zinc-blende TaC | WC | density of states within about 0.2 eV of the Fermi level 0.365 states/eV per atom | mean Fermi velocity 6.870 10⁵ m/s | shear modulus (Hill average) 82.06 GPa | Young's modulus (Hill average) 220.6 GPa | elastic constant C11 335.7 GPa | elastic constant C12 185.9 GPa; vs measured: TaC (Fm-3m): shear modulus = 221 GPa, Young's modulus = 560 GPa
defect chalcopyrite CdGa2Se4 (space group I-4), -1% biaxial strain in the (001) plane | revTPSS | calculated smallest direct gap 1.493 eV; vs measured: unstrained CdGa2Se4 (thiogallate, I-4): smallest direct gap = 2.32 eV (300 K, allowed transition, optical)